Bi2S2Se (space group Immm), (010) surface, 8.3 Å film by TM (remark: doubtful: it includes the strain energy of another functional's geometry) → surface formation energy 0.32 J/m²
YPdBi2 (space group P4/nmm) by PET-OMAD-S (machine-learned potential) (remark: without LO-TO splitting) → ω_max(Γ) 146 1/cm
barium calcium molybdenum oxide (Ba2CaMoO6) (space group C2/m), (010) surface, t_film = 5.9 Å by HSE06 → IP 5.65 eV
Sc3As2S(10-10) surface (space group P-3m1), t_film = 16.3 Å by GGA-PBEsol → vacuum work function 3.80 eV
yttrium scandium indium nitride (YScIn2N4) (space group P21/m) by HISS → calculated electronic band gap 2.88 eV
intermetallic PdZn8(100) surface (space group I4/mmm), t_film = 8.1 Å by BEEF-vdW (remark: doubtful) → near-Fermi-level density of states (DOS, window half-width ≈ 0.2 eV) 0.386 states/eV per atom
Cd3Hg2S3Se2(100) surface (space group C2), t_film = 9.4 Å by LDA → IP 5.91 eV
Sc7NiBr12 (space group R-3), neutral Sc vacancy (next to 5 Br and 1 Ni), 40-atom cell by r²SCAN → average displacement of first-nearest-neighbor atoms away from the defect site 0.040 Å, largest atomic shift in the host crystal 0.197 Å